cerium-doped rutile GeO₂ (P42/mnm), 4.17% Ge-site substitution, 1.5×10²¹ cm⁻³ (periodic array of neutral dopants, at the undoped r2SCAN lattice, site symmetry mmm, no spin-orbit coupling) was studied in LAK on r2SCAN geometries (remark: not checked against measurements; another form is close in energy, and other methods may prefer it), where its calculated mean energy of the lowest impurity band in the gap (above the valence band edge) equals 2.68 eV, its calculated bottom of the lowest impurity band in the gap (above the valence band edge) equals 2.68 eV, its calculated top of the lowest impurity band in the gap (above the valence band edge) equals 2.68 eV, its filling of the lowest impurity band in the gap equals 0.0 %, its share on Ce of the lowest impurity band in the gap equals 99 % and its share on Ce's neighbors of the lowest impurity band in the gap equals 0.0 %.
MgZnO₂ (Pmc2₁) with 6.25% Sn substitution for Mg (1.3×10²¹ cm⁻³) (ordered alloy, periodic array of neutral dopants, at the undoped r2SCAN lattice, no spin-orbit coupling) was studied in TASK on r2SCAN geometries (remark: not checked against measurements), where its calculated mean energy of the lowest impurity band in the gap (above the valence band edge) equals 0.12 eV, its calculated bottom of the lowest impurity band in the gap (above the valence band edge) equals 0.08 eV, its calculated top of the lowest impurity band in the gap (above the valence band edge) equals 0.15 eV, its filling of the lowest impurity band in the gap equals 100 %, its share on Sn of the lowest impurity band in the gap equals 0.0 % and its share on Sn's neighbors of the lowest impurity band in the gap equals 20 %.